DFT results

| compound | case | method | remark | share of the conduction band edge on Ta [%] | spin splitting of the conduction band edge (minority minus majority) [eV] |
|---|---|---|---|---|---|
| Ta-doped InGaZnO<sub>4</sub> (R3m, 11.1% of Zn sites substituted, 1.4×10²¹ cm⁻³) | crystalline, Ga and Zn in distinct layers, ordered neutral dopants, lattice constants fixed at pristine r2SCAN values, dopant site symmetry m, SOC neglected | DFT-r2SCAN | not checked against measurements; another form is close in energy, and other methods may prefer it | 0.9 | 0.027 |